Computed values

According to ωB97M-V//ωB97X-D3(BJ), gaseous O2 (name: oxygen) has an AIE of 12.24 eV and an electron affinity (adiabatic) of 0.39 eV.
According to r²SCAN-D4//ωB97X-D3(BJ), gaseous tBuOH (name: tert-butanol) has an AIE of 9.29 eV.
At the B2GP-PLYP-D3(BJ)//ωB97X-D3(BJ) level, gaseous TiCl3(NEtMe) (name: trichloro(ethylmethylamido)titanium) (remark: not checked against measurements; the ion is at best metastable) shows an AIE of 8.68 eV.
According to r²SCAN-D4//ωB97X-D3(BJ), gaseous AsBr3 (name: arsenic tribromide) (remark: not checked against measurements) has an AIE of 9.59 eV, a vertical electron affinity of 0.76 eV, an electron affinity (adiabatic) of 2.10 eV and a vertical detachment energy (VDE) of the anion of 3.67 eV.
According to ωB97M-V//ωB97X-D3(BJ), gaseous TiCl3(SMe2) (name: trichloro(dimethyl sulfide)titanium) (remark: not checked against measurements) has an AIE of 7.45 eV.
At the ωB97M-V//ωB97X-D3(BJ) level, gaseous Fe(C2Me2)(CO)2 (name: (2-butyne)dicarbonyliron) (remark: not checked against measurements) shows an AIE of 6.44 eV.
At the CCSD(T)//ωB97X-D3(BJ) level, gaseous PHCl2 (name: dichlorophosphine) (remark: not checked against measurements) shows an AIE of 9.66 eV, an electron affinity (adiabatic) of 1.28 eV and a vertical detachment energy (VDE) of the anion of 3.75 eV.
According to ωB97M-V//ωB97X-D3(BJ), gaseous CH2I2 (name: diiodomethane) (remark: not checked against measurements) has an adiabatic ionization energy (rearranged cation) of 9.10 eV, a vertical electron affinity of 0.07 eV and an EA (adiabatic, anion made up of loosely associated fragments) of 1.13 eV.
At the PBE0-D3(BJ)//ωB97X-D3(BJ) level, gaseous VO2 (name: vanadium dioxide) (remark: the double hybrid and the other functionals disagree) shows an AIE of 8.77 eV.
At the B2GP-PLYP-D3(BJ)//ωB97X-D3(BJ) level, gaseous Ru(OMe)2 (name: dimethoxoruthenium) (remark: not checked against measurements; a ground state's spin is unsure) shows an AIE of 7.42 eV.
According to ωB97M-V//ωB97X-D3(BJ), gaseous HfCl3(NCMe) (name: (acetonitrile)trichlorohafnium) (remark: not checked against measurements) has an AIE of 5.80 eV.
According to B2GP-PLYP-D3(BJ)//ωB97X-D3(BJ), gaseous SCl3 (name: sulfur trichloride) has an AIE of 7.97 eV and an electron affinity (adiabatic) of 3.90 eV.
At the ωB97M-V//ωB97X-D3(BJ) level, gaseous MoF5(NHtBu) (name: (tert-butylamido)pentafluoromolybdenum) (remark: not checked against measurements; the ion is at best metastable) shows an AIE of 9.47 eV.
At the ωB97M-V//ωB97X-D3(BJ) level, gaseous CH3CFCH (remark: not checked against measurements) shows an AIE of 8.88 eV.
According to ωB97M-V//ωB97X-D3(BJ), gaseous CF3CCHF (remark: not checked against measurements) has an adiabatic ionization energy (rearranged cation) of 7.65 eV.
According to ωB97M-V//ωB97X-D3(BJ), gaseous MoCl4(NH2) (name: amidotetrachloromolybdenum) (remark: not checked against measurements) has an AIE of 9.20 eV, a vertical electron affinity of 3.59 eV, an electron affinity (adiabatic) of 3.93 eV and a vertical detachment energy (VDE) of the anion of 4.12 eV.
At the r²SCAN-D4//ωB97X-D3(BJ) level, gaseous C2HF5 (name: pentafluoroethane) shows an AIE of 11.48 eV.
At the ωB97M-V//ωB97X-D3(BJ) level, gaseous Mn(CO)4 (name: tetracarbonylmanganese) (remark: far from the other functionals; a ground state's spin is unsure) shows an AIE of 6.46 eV.
At the PBE0-D3(BJ)//ωB97X-D3(BJ) level, gaseous ScH (name: scandium monohydride) (remark: not checked against measurements; a ground state's spin is unsure) shows an AIE of 6.23 eV, a vertical electron affinity of 0.65 eV and an electron affinity (adiabatic) of 0.74 eV.
At the CCSD(T)//ωB97X-D3(BJ) level, gaseous SF4Cl (name: chlorotetrafluorosulfur) shows an AIE of 9.24 eV and an electron affinity (adiabatic) of 4.33 eV.
At the ωB97M-V//ωB97X-D3(BJ) level, gaseous C6H5FN (SMILES [NH]c1ccc(F)cc1) (remark: not checked against measurements) shows an AIE of 7.85 eV.
At the ωB97M-V//ωB97X-D3(BJ) level, gaseous Ru(SiH3)(CO) (name: carbonyl(silyl)ruthenium) (remark: not checked against measurements) shows an adiabatic ionization energy (rearranged cation) of 7.04 eV.
According to B2GP-PLYP-D3(BJ)//ωB97X-D3(BJ), gaseous Mn(CO)5 (name: pentacarbonylmanganese) (remark: this method's mean absolute error is over its lab check's limit) has an AIE of 8.49 eV.
According to r²SCAN-D4//ωB97X-D3(BJ), gaseous EtOH (name: ethanol) has an AIE of 9.93 eV.
According to r²SCAN-D4//ωB97X-D3(BJ), gaseous MoO (name: molybdenum monoxide) (remark: a ground state's spin is unsure) has an AIE of 7.67 eV.
According to B2GP-PLYP-D3(BJ)//ωB97X-D3(BJ), gaseous Ni(acac)2 (name: bis(acetylacetonato)nickel) (remark: not checked against measurements; a ground state's spin is unsure) has an AIE of 7.92 eV.
At the PBE0-D3(BJ)//ωB97X-D3(BJ) level, gaseous GeFBr3 (name: tribromofluorogermane) (remark: not checked against measurements) shows an AIE of 10.48 eV, a vertical electron affinity of 1.12 eV, an electron affinity (adiabatic) of 2.27 eV and a vertical detachment energy (VDE) of the anion of 3.45 eV.
At the ωB97M-V//ωB97X-D3(BJ) level, gaseous SiH(NCMe) (name: (acetonitrile)hydridosilicon) (remark: not checked against measurements) shows an AIE of 6.03 eV.
At the r²SCAN-D4//ωB97X-D3(BJ) level, gaseous IrF3(NH2) (name: amidotrifluoroiridium) (remark: not checked against measurements; a ground state's spin is unsure) shows an AIE of 9.98 eV.
According to ωB97M-V//ωB97X-D3(BJ), gaseous AlBrI (name: bromoiodoaluminium) has an AIE of 7.31 eV.
According to PBE0-D3(BJ)//ωB97X-D3(BJ), gaseous ZnEtI (name: ethyliodozinc) (remark: not checked against measurements) has an AIE of 8.97 eV and an electron affinity (adiabatic) of 0.47 eV.
According to ωB97M-V//ωB97X-D3(BJ), gaseous SiCl2(NSi2H6) (name: dichloro(disilylamido)silicon) (remark: not checked against measurements) has an AIE of 6.78 eV.